DFT results

Task: estimate the r²SCAN result for TaCu2TlS4 (#40).
Answer: mass density 5.65 g/cm^3, decomposition energy ΔEd (compound minus competing phases) 0 meV/atom and cohesive energy of the solid 4.47 eV/atom

Q: What does r²SCAN give for Al3Ag6Mg (#11)?
A: The mass density is 7.49 g/cm^3, the decomposition energy ΔEd (compound minus competing phases) is 27 meV/atom, the cohesive energy of the solid is 3.04 eV/atom and the total density of states (TDOS) at EF is 0.22 per eV per atom.

Q: What does an optimally tuned hybrid (PBE-based, with a spin-orbit correction) give for monoclinic gallium oxide?
A: The min. direct gap minus Eg (optimally tuned hybrid DFT) is 0.01 eV.

Q: What does r²SCAN give for Zr3N2 (#167) (face: (0 0 1))?
A: The γ_(001) for the most stable termination is 2.21 J/m2.

Q: What does a hydrogen-like model (on r2SCAN's band mass) give for Si on P's site in Ga2BiP (I-42d) (remark: a hydrogen-like estimate)?
A: The acceptor ionization energy ΔEA from the valence band edge is 0.01 eV and the deepest defect transition level, from the nearer of the VBM and CBM is 0.01 eV.

Task: estimate the r²SCAN result for the (0 0 1) facet of osarsite (OsAsS).
Answer: surface energy γ 1.45 J/m2

Task: estimate the r²SCAN result for wurtzite-stannite copper magnesium tin sulfide.
Answer: bulk modulus B0 71 GPa

Q: What does r²SCAN give for the (211) surface of NbW8 (I4/mmm)?
A: The surface energy γ is 3.72 J/m2.

Task: estimate the r2SCAN+rVV10 result for BiLiTe2 (#166).
Answer: formation enthalpy -0.60 eV/atom

Q: What does r²SCAN give for the (210) surface of Ru4Al3B2 (P4/mmm)?
A: The work function is 4.17 eV.

Task: estimate the RPBE result for the (0 0 1) facet of TiHf3N2 (#38).
Answer: RPBE-calculated nitrogen adsorption energy ΔE_N* -2.01 eV

Q: What does r²SCAN give for neutral V_O in orthorhombic strontium bismuth tantalate (#36)?
A: The change in total cell magnetization due to one vacancy is 0.00 Bohr magnetons.

Q: What does r²SCAN give for V6MnGa (P4/mmm)?
A: The formation enthalpy is -0.11 eV/atom.

Task: estimate the r²SCAN result for the (1 0 0) facet of In2ZnGeN4 (#31).
Answer: surface energy γ 1.60 J/m2

Task: estimate the r2SCANh result for LiAg7Zn16Al8O32 (I-42m).
Answer: calculated band gap including spin-orbit coupling 1.72 eV, mass density 5.53 g/cm^3 and decomposition energy ΔEd (compound minus competing phases) 82 meV/atom

Q: What does HSE06 give for Ta3Gd12AsO28 (#12)?
A: The calculated band gap including spin-orbit coupling is 5.03 eV.

Task: estimate the r2SCAN+U result for the (010) surface of Fe2WO6 (Pbcn).
Answer: energy of adsorption Ead of H bound to an anion -0.98 eV

Task: estimate the r²SCAN result for the (0 1 0) facet of double perovskite neodymium magnesium titanate.
Answer: surface energy γ 1.37 J/m2

Q: What does r²SCAN give for Mg2ZnTe3 (Cc)?
A: The formation enthalpy is -0.88 eV/atom.

Task: estimate the r²SCAN result for SrY2O (R-3m).
Answer: calculated E_gap 0.00 eV

Q: What does r²SCAN give for Mo2NbTi2 (#139)?
A: The formation enthalpy is -0.07 eV/atom.

Q: What does r²SCAN give for Cu7Ni4Li (#2)?
A: The bulk modulus B0 is 164 GPa.

Q: What does r²SCAN give for the (1 1 0) facet of BeZn3S4 (#121)?
A: The surface energy γ is 0.58 J/m2.

Task: estimate the r²SCAN result for Al8Cr4Ho (#139).
Answer: mass density 4.66 g/cm^3, decomposition energy ΔEd (compound minus competing phases) -1 meV/atom and total density of states (TDOS) at EF 0.28 per eV per atom